Calculated properties

a mean-field microkinetic model on r2SCAN+rVV10//rev-vdW-DF2 (worse than guessing on published processes) run on thermal ALD of PtSi on Si-terminated PtSi(011) (axes b < a < c) from Pt(MeCp)(CH3)3, then Si2H6, doses: 10 Pa for 2 s then 100 Pa for 10 s, with 5 s purges (remark: this model missed its lab check; growth from the precursor alone may be false; the model has no sink for the precursor's carbon, so any that stays limits growth; saturation is unsure, as dense layers rebuild the surface; no growth of PtSi; that may be false, as this functional puts deposition too far uphill) finished: net Pt growth per cycle (100 °C) = 0.00 atoms/nm², net Si growth per cycle (100 °C) = 0.00 atoms/nm², net Pt growth per cycle (200 °C) = 0.00 atoms/nm², net Si growth per cycle (200 °C) = 0.00 atoms/nm²
a mean-field microkinetic model on r2SCAN+rVV10//rev-vdW-DF2 (worse than guessing on published processes) run on thermal ALD of Pt on Pt(111) using PtF6 and Si2H6, doses: 10 Pa for 2 s then 100 Pa for 10 s, with 5 s purges (remark: this model missed its lab check; some by-products' volatility is assumed; saturation is unsure, as dense layers rebuild the surface; no growth of Pt, with solid Si favoured; that may be false, as this functional puts deposition too far uphill; a gap in growth may be false, as a full layer can jam in the model) finished: net Pt growth per cycle (200 °C) = 0.00 atoms/nm²